Calculated properties

formula & symmetry & case & method & result \\
\hline
Ru$_{7}$Al$_{3}$ & #12 & with the lattice vectors of Ru$_{7}$Ga$_{3}$ & HSE12s & theoretical energy band gap 0.00 eV \\
CaNiO$_{2}$ & #123 & - & DFT (r2SCAN) & net magnetic moment μ 0.15 μ_B/atom \\